Relaxed structures from a DFT study of interstitial O near the interface of HfO2 on Si(001)

They can include metastable forms and reference structures, such as a clean host or a free molecule. Learned potentials proposed many of the starting structures, and made any amorphous part.

A periodic cell (H8Hf78O181Si208, charge -2), relaxed in HSE06:
475
Lattice="10.8885 10.8885 0 -10.8885 10.8885 0 -0.3885 -0.5417 31.6355" pbc="T T T"
O 6.513 9.591 -0.002
O 1.343 9.353 0.186
O 1.346 20.248 0.183
O 1.186 4.135 0.312
O 1.186 15.029 0.315
Si -3.245 8.395 0.4
Si 7.653 8.4 0.399
Si 0.171 10.478 0.403
Si 0.169 21.367 0.403
Si -5.504 10.733 0.461
Si 5.398 10.738 0.459
Si 2.406 3.07 0.553
Si 2.402 13.958 0.562
Si -0.017 5.188 0.661
Si 2.407 8.227 0.706
Si -5.047 15.86 0.737
Si 5.84 15.854 0.742
Si -0.022 16.076 0.664
Si 2.403 19.115 0.706
Si -3.436 14.072 0.769
Si 7.454 14.071 0.775
Si 1.238 1.311 1.683
Si -1.55 9.48 1.701
Si 9.343 9.48 1.706
Si 1.237 12.197 1.687
Si -1.576 4.034 1.944
Si 3.981 4.098 1.931
Si -4.186 6.797 1.9
Si 6.707 6.8 1.898
Si -6.95 9.51 1.888
Si 3.946 9.513 1.883
Si -4.338 12.232 1.879
Si 6.555 12.231 1.886
Si -1.579 14.92 1.946
Si 3.98 14.984 1.936
Si 1.15 6.747 1.972
Si 1.144 17.637 1.97
Si -2.86 10.867 3.127
Si 8.032 10.865 3.13
Si -0.153 2.601 3.153
Si -5.601 8.125 3.232
Si 5.291 8.125 3.233
Si -0.252 8.151 3.207
Si -8.335 10.905 3.183
Si 2.558 10.904 3.183
Si -0.155 13.489 3.155
Si -0.252 19.039 3.21
Si 2.595 5.438 3.275
Si -2.836 5.476 3.304
Si 5.222 13.549 3.301
Si -5.667 13.551 3.299
Si 2.59 16.328 3.269
Si -2.836 16.364 3.305
Si 1.2 4.012 4.53
Si -4.216 9.511 4.528
Si 1.164 9.521 4.519
Si 6.676 9.511 4.531
Si -1.523 12.189 4.548
Si 9.368 12.189 4.548
Si 1.199 14.902 4.529
Si 1.163 20.409 4.52
Si 3.92 6.804 4.623
Si -7.012 12.204 4.633
Si 3.877 12.203 4.636
Si -4.256 14.955 4.579
Si 6.632 14.955 4.576
Si 3.912 17.692 4.614
Si -1.501 6.804 4.659
Si -1.5 17.693 4.662
Si -0.126 5.391 5.925
Si -2.901 8.165 5.947
Si 2.522 8.164 5.917
Si -5.594 10.839 5.917
Si -0.182 10.846 5.926
Si 5.297 10.84 5.918
Si 10.707 10.843 5.927
Si -2.88 13.573 5.905
Si 8.007 13.572 5.9
Si -0.124 16.281 5.927
Si 5.263 16.304 5.941
Si 2.521 19.051 5.914
Si 2.526 2.692 5.957
Si 5.273 5.414 5.955
Si 7.991 8.165 5.952
Si 2.527 13.584 5.956
Si 1.165 1.321 7.285
Si -1.52 4.041 7.255
Si 3.904 4.05 7.309
Si -4.267 6.788 7.273
Si 1.206 6.766 7.296
Si 6.636 6.79 7.288
Si -6.977 9.489 7.263
Si -1.535 9.5 7.309
Si 3.915 9.494 7.266
Si 9.357 9.5 7.314
Si -4.245 12.213 7.279
Si 1.165 12.218 7.283
Si 6.647 12.215 7.28
Si -1.515 14.934 7.261
Si 3.905 14.944 7.306
Si 1.209 17.657 7.299
Si -0.182 2.689 8.636
Si -2.895 5.411 8.584
Si -5.634 8.128 8.635
Si -0.18 8.12 8.647
Si 5.254 8.128 8.639
Si -8.339 10.848 8.607
Si 2.552 10.861 8.605
Si -5.611 13.565 8.646
Si -0.177 13.583 8.643
Si 5.28 13.573 8.643
Si -2.871 16.307 8.605
Si 2.556 5.413 8.678
Si -2.898 10.859 8.668
Si 7.992 10.859 8.67
Si 2.56 16.305 8.682
Si -0.172 19.009 8.655
Si -1.524 1.341 10.01
Si 1.17 4.033 10.009
Si -4.225 4.065 9.969
Si -1.565 6.742 9.972
Si -6.949 6.771 10.03
Si 3.932 6.769 10.026
Si -9.676 9.491 9.983
Si -4.29 9.485 10.005
Si 1.212 9.496 9.964
Si 6.601 9.487 10.005
Si -7.004 12.192 9.98
Si -1.528 12.234 10.005
Si 3.891 12.21 9.98
Si 1.181 14.928 10.021
Si -4.23 14.962 9.959
Si -1.53 17.636 10.006
Si -0.135 -0.021 11.337
Si -0.215 5.397 11.341
Si -2.944 8.077 11.331
Si 2.552 8.148 11.342
Si 7.944 8.076 11.336
Si -0.133 10.868 11.319
Si -2.875 13.631 11.333
Si -2.867 2.731 11.351
Si 2.536 2.652 11.352
Si -5.577 5.386 11.365
Si 5.302 5.381 11.358
Si -8.32 8.144 11.36
Si -5.663 10.847 11.363
Si 5.219 10.852 11.353
Si 2.544 13.552 11.37
Si -0.169 16.288 11.393
Si 1.177 6.755 12.628
Si -1.54 9.478 12.559
Si 9.346 9.473 12.574
Si -4.319 12.314 12.608
Si 6.585 12.283 12.617
Si 3.908 4.011 12.667
Si 3.942 14.901 12.696
Si 1.248 17.643 12.706
Si 1.198 1.316 12.777
Si -1.512 4.046 12.784
Si -4.253 6.72 12.785
Si 6.619 6.729 12.774
Si -7.002 9.484 12.779
Si 3.889 9.482 12.754
Si 1.197 12.2 12.767
Si -1.532 14.944 12.78
Si -2.907 10.916 13.774
Si 7.964 10.88 13.822
Si 2.583 5.427 13.948
Si -0.198 8.14 13.923
Si -0.191 19.021 13.935
Si 5.164 8.035 14.096
Si -5.657 8.078 14.119
Si -5.63 13.597 14.095
Si -0.133 13.592 14.139
Si 5.276 13.57 14.107
Si 2.649 16.274 14.07
Si -0.1 2.723 14.171
Si -2.877 5.368 14.189
Si 2.536 10.836 14.162
Si -8.336 10.863 14.187
Si -2.913 16.25 14.182
Si -4.199 9.581 15.139
Si 6.65 9.511 15.155
Si -1.641 1.301 15.266
Si -1.64 12.171 15.262
Si -1.394 6.756 15.39
Si -9.768 9.415 15.402
Si 1.141 9.377 15.405
Si -1.41 17.632 15.374
Si 1.374 4.108 15.48
Si 3.941 6.533 15.473
Si -6.901 12.198 15.545
Si 3.966 12.174 15.52
Si 1.313 14.951 15.487
Si -4.29 4.019 15.57
Si -6.959 6.705 15.592
Si -4.331 14.918 15.568
Si -2.754 8.336 16.417
Si 8.143 8.306 16.443
Si 2.099 7.554 16.525
Si -0.536 10.576 16.529
Si 10.324 10.59 16.55
Si 1.993 18.491 16.606
Si 0.389 5.871 16.681
Si -5.317 10.873 16.74
Si 5.552 10.863 16.721
Si -3.192 13.183 16.712
Si 7.688 13.169 16.736
Si 0.35 16.733 16.68
Si 2.979 2.976 16.906
Si 2.926 13.827 16.864
Si 5.144 16.086 17.078
O -1.697 9.48 17.183
O 9.189 9.475 17.192
O -3.879 7.666 17.334
O -4.226 11.993 17.285
O 6.644 11.986 17.265
O 7.137 7.59 17.435
Si -5.516 15.923 17.405
O 4.031 14.9 17.523
O -6.766 14.77 17.738
H -2.509 2.822 17.93
H 2.35 7.995 17.916
H -2.41 13.662 17.871
O -0.307 0.41 18.011
O -5.87 9.898 17.962
O 4.99 9.939 17.976
O -0.263 11.286 17.995
H 2.204 18.912 18.009
O 4.901 6.441 18.064
O 2.287 2.269 18.207
O 0.002 5.426 18.188
O 0.033 16.287 18.198
O 2.386 13.163 18.256
O -4.332 15.502 18.444
O -5.166 5.769 18.497
Hf 5.849 8.017 18.929
Hf -4.909 8.013 19.023
Hf -1.642 10.237 19.288
Hf 9.213 10.221 19.307
Hf 0.99 1.383 19.438
O -3.168 9.003 19.419
Hf 1.024 12.268 19.448
O 7.671 9.03 19.466
O -9.226 10.277 19.54
O -6.98 7.881 19.572
O 1.673 10.291 19.57
O 3.789 8.033 19.688
Hf -7.218 9.997 19.714
Hf 3.671 10.054 19.748
O -0.305 2.839 19.777
O -0.288 13.685 19.759
Hf -0.739 4.868 19.937
O -2.273 6.169 19.853
O -2.778 11.769 19.922
O 8.102 11.799 19.887
O -6.565 11.918 19.94
Hf -0.68 15.683 19.95
O -2.17 16.999 19.894
O 4.387 11.985 20.04
O 5.994 13.98 20.002
Hf -6.934 14.025 20.206
Hf 3.995 14.081 20.228
O -0.775 8.756 20.304
O -4.92 13.735 20.335
O -0.82 19.631 20.339
Hf -4.043 4.97 20.441
Hf -3.994 15.703 20.392
O 2.491 4.544 20.49
O 6.509 6.967 20.489
O 2.493 15.455 20.486
O -2.355 3.805 20.636
O -5.421 9.697 20.647
O -4.356 7.126 20.718
O 5.463 9.72 20.685
O -2.29 14.635 20.73
O -0.407 0.375 20.775
O -0.375 11.254 20.773
Hf -4.619 11.739 20.836
Hf 6.304 11.705 20.852
O 4.841 5.015 20.975
O -8.799 12.849 21.049
Hf -2.559 18.611 21.021
Hf 3.367 6.603 21.093
O 2.098 12.863 21.072
O 4.825 15.974 21.069
Hf 3.337 17.51 21.136
Hf -2.495 7.85 21.156
Hf -1.671 2.038 21.361
Hf -1.645 12.853 21.419
O 0.356 5.278 21.535
Hf -10.048 9.588 21.482
Hf 0.866 9.576 21.493
O 1.529 7.649 21.595
O -7.959 10.068 21.636
O 0.356 16.16 21.561
O 1.508 18.54 21.581
O 2.951 10.095 21.678
O -3.301 9.914 21.917
O 7.479 10.139 21.997
O 7.326 12.889 22.187
Hf 1.693 3.809 22.285
O 4.508 7.599 22.299
O -6.466 7.663 22.335
O -3.508 12.751 22.281
O -6.937 13.818 22.278
O 4.035 13.816 22.258
Hf 1.691 14.703 22.295
O -1.739 6.366 22.424
O -3.974 4.969 22.494
O -1.751 17.288 22.456
O -0.213 2.825 22.554
O -0.178 13.697 22.565
O -3.994 15.822 22.551
O -5.673 11.375 22.675
O 5.24 11.423 22.717
Hf -7.724 11.763 22.741
Hf 3.211 11.797 22.744
O -0.709 8.742 22.844
Hf -5.198 9.105 22.77
Hf 5.635 9.143 22.79
O 3.045 5.474 22.916
O 3.043 16.337 22.945
O -0.663 19.676 22.913
Hf 0.171 6.77 22.985
Hf 0.153 17.675 23.003
O 7.366 7.997 23.102
O -3.474 7.966 23.242
Hf -5.88 15.446 23.192
Hf 5.039 15.44 23.23
O 1.094 10.632 23.301
O -9.794 10.677 23.259
O -1.561 11.608 23.401
O 9.221 11.661 23.416
O 2.022 2.254 23.695
Hf -2.27 9.764 23.715
Hf 8.592 9.756 23.672
O 2.065 13.164 23.706
Hf -3.038 6.026 24.016
Hf -3.072 16.918 24.003
Hf 0.191 1.492 24.089
O 0.877 5.064 24.06
Hf -4.175 12.38 24.136
Hf 0.242 12.371 24.105
Hf 6.789 12.386 24.081
O 0.868 15.948 24.073
O 1.635 7.755 24.348
O -5.027 14.122 24.44
O 6.021 14.151 24.392
O 1.644 18.625 24.358
O -5.136 5.999 24.526
O 5.711 5.998 24.538
O -4.222 10.358 24.451
O 6.636 10.373 24.533
O -7.585 10.621 24.5
O 3.326 10.659 24.504
O -0.946 6.667 24.843
O -5.913 8.576 24.776
O 4.933 8.589 24.768
Hf 2.62 6.025 24.935
O -0.944 17.549 24.855
Hf 2.611 16.886 24.951
O 3.622 4.273 25.079
O 3.686 15.151 25.102
O -2.329 4.439 25.224
Hf -9.24 9.596 25.247
O -2.364 15.337 25.236
Hf 1.683 9.604 25.253
O 0.244 2.873 25.545
O -5.779 12.2 25.645
O 5.128 12.271 25.621
O 0.241 13.76 25.557
O -2.029 9.622 25.711
O 8.869 9.639 25.676
Hf -0.363 4.818 25.766
O -10.156 11.307 25.796
O 0.767 11.313 25.823
O -2.915 12.421 25.762
O 8.004 12.425 25.769
Hf -0.382 15.709 25.772
O -3.248 18.011 25.786
O -3.226 7.054 25.854
Hf -6.115 10.253 25.91
Hf 4.819 10.308 25.889
Hf -5.201 7.243 26.115
Hf 5.665 7.267 26.107
Hf -6.5 13.917 26.35
Hf 4.375 13.906 26.433
O 1.411 5.68 26.54
O -7.226 6.826 26.502
O 3.654 6.836 26.505
Hf -1.478 18.686 26.544
Hf -1.462 7.783 26.566
O 1.408 16.553 26.558
O 0.355 8.736 26.733
O 0.337 19.626 26.73
Hf -3.085 3.302 26.844
O -7.849 9.485 26.79
O 3.078 9.494 26.783
O -4.946 4.199 26.914
Hf -3.083 14.184 26.868
O -4.947 15.07 26.914
O -4.666 9.181 27.071
O 6.225 9.197 27.065
O 2.525 2.7 27.338
Hf -2.864 10.752 27.319
Hf 8.02 10.775 27.276
Hf 0.488 1.836 27.354
O -1.107 3.396 27.364
Hf 0.489 12.731 27.37
O 2.507 13.602 27.368
O -1.109 14.293 27.37
O -0.979 6.003 27.519
O -1.005 16.902 27.513
O -1.061 0.503 27.86
O 4.511 11.221 27.947
O -1.054 11.393 27.866
O -6.386 11.18 27.967
O -3.766 12.586 28.036
O 7.116 12.603 28.021
O -4.78 6.733 28.139
Hf 2.323 6.653 28.111
O 6.122 6.734 28.12
Hf 2.332 17.55 28.118
O -1.966 8.914 28.213
O 8.895 8.913 28.197
O -9.456 11.109 28.559
O 1.45 11.114 28.566
O -3.056 4.334 28.747
O 3.679 5.286 28.688
Hf -0.052 9.73 28.681
O 3.673 16.177 28.704
Hf -0.079 20.617 28.679
Hf -7.781 9.924 28.793
Hf 3.136 9.926 28.768
O -6.145 13.834 28.795
O 4.741 13.845 28.783
O -3.064 15.221 28.753
Hf -5.026 4.881 28.899
Hf -5.041 15.775 28.893
Hf -0.791 4.628 29.021
O -9.254 8.455 28.988
O 1.662 8.455 28.985
Hf -0.8 15.535 29.024
O 0.544 2.977 29.086
O 0.528 13.881 29.103
Hf 2.521 3.61 29.153
O 1.211 5.354 29.186
Hf -4.536 8.487 29.188
Hf 6.396 8.497 29.167
O -3.936 10.439 29.19
O 6.96 10.458 29.177
Hf 2.5 14.519 29.181
O 1.2 16.262 29.196
O -6.509 8.469 29.29
O 4.426 8.503 29.294
Hf -5.244 12.047 29.277
Hf 5.659 12.055 29.278
O -3.405 7.38 30.51
O 7.504 7.389 30.509
O -0.656 10.232 30.522
O 10.22 10.226 30.524
O -6.408 10.902 30.696
O 4.504 10.923 30.701
O -5.508 4.844 30.821
O -8.122 13.324 30.756
O 2.766 13.33 30.765
O -5.508 15.746 30.817
O -1.103 5.105 30.923
H -3.603 13.187 30.932
H 7.28 13.188 30.935
O -1.111 15.997 30.929
H 2.665 7.009 31.185
H 2.664 17.897 31.187
O -4.784 9.038 31.627
